Formula; Symmetry; Case; Theory; Remark; Result
Mg₅In; C2/m; -; r2SCAN; doubtful; density of states within about 0.4 eV of the Fermi level 0.362 states/eV per atom
K₅AuP₂; R3̄m; -; r2SCAN; doubtful; hole mass (harmonic mean over directions) 2.400 m_e
BaIrRhP₂(100) surface; I4̄m2; 3.9 Å thick; r2SCAN; doubtful: the cells may differ in a second way, such as a distortion that only some of them made, so their differences needn't come from the stated change; surface energy 1.13 J/m2
BaPdCuGa₂(110) surface; P4/nmm; 4.4 Å thick; LDA; -; work function 2.73 eV
InGa₃P₂As₂; R3m; nitrogen incorporated on the phosphorus sublattice (next to 3 Ga and 1 In), on 1 of 8 sublattice sites; CAM-B3LYP; doubtful: the run may have ended in a false, metastable or unconverged electronic or spin state; theoretical gap between filled and empty levels 0.000 eV
LaTa₂Ru₃(110) surface; P4/mmm; 4.4 Å thick; PBEsol; -; work function 3.85 eV
TiV5; Cmmm; (100) surface, 6.5 Å film; LDA; -; density of states within about 0.2 eV of the Fermi level 1.716 states/eV per atom
Y₅N(112̄0) surface; R3̄m; 6.9 Å thick; WC; -; work function 2.14 eV
CdZn3S3Se; P3m1; neutral Zn-on-Cd antisite (next to 1 S and 3 Se), 48-atom cell, from the pure elements; PET-OMat-S (machine-learned potential); -; formation energy -0.51 eV
Ir3B2; Fdd2; -; LDA; -; density of states within about 0.2 eV of the Fermi level 0.591 states/eV per atom
CoNiAl₁₂; P1̄; -; MACE-MPA-0 (machine-learned potential); -; formation energy -0.16 eV/atom
TiV₂NiSi₂; R3̄m; -; SevenNet-l3i5 (machine-learned potential); -; volume 15.5 Å³/atom